Computed values

We ran r²SCAN+U on terbium cobaltite (Pnma, #62) and found that its elongation of the Wulff shape is 1.01, its particle flatness (Wulff model) is 1.02, its Wulff-averaged surface energy is 1.82 J/m2 and its sphericity (Wulff construction) is 0.92.
When Ti9Si12Se2S (I-4m2) is calculated with DFT-r2SCAN, the elongation of the Wulff shape is 1, the particle flatness (Wulff model) is 8.74, the fraction of the Wulff shape covered by the predominant {hkl} family is 81 %, the Wulff-averaged surface energy is 0.43 J/m2 and the sphericity (Wulff construction) is 0.47.
We ran DFT-r2SCAN on CsCo20As6 (Cm, #8) and found that its elongation of the Wulff shape is 1.01, its particle flatness (Wulff model) is 4.88, its fraction of the Wulff shape covered by the predominant {hkl} family is 71 %, its Wulff-averaged surface energy is 0.50 J/m2, its 5 nm particle formation energy is 0.130 eV atom⁻¹ and its sphericity (Wulff construction) is 0.62.
When Ta49As6Se17 (P1, #1) is calculated with r²SCAN+rVV10, the elongation of the Wulff shape is 1.02, the particle flatness (Wulff model) is 5.09, the fraction of the Wulff shape covered by the predominant {hkl} family is 72 %, the Wulff-averaged surface energy is 0.75 J/m2, the 5 nm particle formation energy is -0.298 eV atom⁻¹ and the sphericity (Wulff construction) is 0.58.
When UB6O12 (R-3, #148) is calculated with DFT-r2SCAN, the elongation of the Wulff shape is 1 and the fraction of the Wulff shape covered by the predominant {hkl} family is 92 %.
When Co8Au (I4/mmm, #139) is calculated with DFT-r2SCAN, the elongation of the Wulff shape is 1.08, the particle flatness (Wulff model) is 1, the fraction of the Wulff shape covered by the predominant {hkl} family is 40 %, the Wulff-averaged surface energy is 2.11 J/m2, the 5 nm particle formation energy is 0.283 eV atom⁻¹ and the sphericity (Wulff construction) is 0.95.
We ran DFT-r2SCAN on RbTlCa6Nb16O32 (P1, #1) and found that its elongation of the Wulff shape is 1.03, its particle flatness (Wulff model) is 4.54, its fraction of the Wulff shape covered by the predominant {hkl} family is 71 %, its Wulff-averaged surface energy is 0.68 J/m2, its 5 nm particle formation energy is -2.684 eV atom⁻¹ and its sphericity (Wulff construction) is 0.62.
When MgHf3N (Cmcm) is calculated with DFT-r2SCAN, the elongation of the Wulff shape is 1.14, the particle flatness (Wulff model) is 1.13, the fraction of the Wulff shape covered by the predominant {hkl} family is 22 %, the Wulff-averaged surface energy is 1.79 J/m2, the 5 nm particle formation energy is -0.488 eV atom⁻¹ and the sphericity (Wulff construction) is 0.94.